Computed values

With DFT (PBEsol), we obtain for TiSi3C4 in R3m a theoretical Eg of 1.1 eV.

With DFT (PBEsol), we obtain for PdCo₂Si₆ in P-3m1 a lowest zone-center optical phonon frequency (negative if imaginary) of 82.49 cm^-1.